Simulation summary

optB88-vdW run on beta-lead(IV) oxide (1 1 0) (space group P4₂/mnm), 7.1 Å slab finished: surface energy per unit area = 0.78 J m⁻²
r2SCAN+SOC run on Nb₄Pt (1 0 0) (space group Fmmm), 6.9 Å slab (remark: doubtful: it includes the strain energy of another functional's geometry) finished: surface energy per unit area = 2.65 J m⁻²
GGA-PBEsol run on MgZn2N2 (space group P-3m1), (10-11) surface, 5.1 Å film finished: surface energy per unit area = 1.06 J m⁻²
r2SCAN+SOC run on Ru2CuAl3 (space group P4/nmm), (100) surface, 10.6 Å film finished: surface energy per unit area = 1.95 J m⁻²
Stillinger-Weber (force field) run on Hg₃S₂Te (0 1 0) (space group Cc), 13.0 Å slab finished: surface energy per unit area = 0.54 J m⁻²
GGA-PBEsol run on ZrTi2V2N5 (space group I4/mmm), (001) surface, 10.6 Å film finished: surface energy per unit area = 1.33 J m⁻²
PET-OMat-S (machine-learned potential) run on Hf₂Ni₂Zn₃ (1 0 0) (space group C2/m), 12.3 Å slab finished: surface energy per unit area = 1.81 J m⁻²
r2SCAN+D3(BJ) run on MgCdZn₂O₄ (1 0 0) (space group I-4m2), 4.4 Å slab (remark: doubtful: it includes the strain energy of another functional's geometry) finished: surface energy per unit area = 0.95 J m⁻²